DFT results

The (11-20) surface of CoPt3 (R-3m) (5.4 Å film) was studied in HSE12s, where its total magnetic moment per atom equals 0.95 Bohr magnetons per atom.

Within DFT-LDA, a V(Al)^× center (site 5 of 5) in Al5AsGa3N7 (Cm) (supercell of 32 atoms) is found to have an average DOS within approximately ±0.4 eV of the Fermi level of 0.220 states/eV per atom.

Within HSE06 hybrid DFT, a neutral Pd-on-Se antisite (3-fold site) in Pd5Se8 (I-4m2) (26-atom cell, Pd-rich) (remark: doubtful: it includes the strain energy of another functional's geometry) is found to have an E_form of -0.12 eV.

the (100) Ag2Al2SSe3 surface (C2) (slab thickness = 16.3 Å) was studied in r2SCAN meta-GGA, where its calculated direct band gap equals 1.983 eV.

Within r2SCAN meta-GGA, C substituting for N in SrIrBN (P4/nmm) (1 in 8) is found to have an a-axis lattice constant of 3.785 Å, a lattice parameter c of 8.070 Å, a mean nearest-neighbor distance d_NN of the dopant site of 1.468 Å and a volume change per atom of 0.789 %.

Within MACE-MPA-0 (machine-learned potential), the (11-20) Cd3STe3Zn surface (R3m) (slab thickness = 6.6 Å) is found to have a surface energy γ of 0.19 J m-2.

A V(Zn)^× center (4-fold site) in Cu4GaLa2Zn3 (P-4m2) (supercell of 30 atoms) was studied in r2SCAN meta-GGA, where its average DOS within approximately ±0.4 eV of the Fermi level equals 0.624 states/eV per atom.

A V(Rh)^× center (site 1 of 2) in LaRh4Sc5 (P4/mmm) (supercell of 40 atoms) was studied in r2SCAN meta-GGA, where its average nearest-neighbor outward relaxation at the defect site equals -0.006 Å and its maximum change in position of a host atom equals 0.272 Å.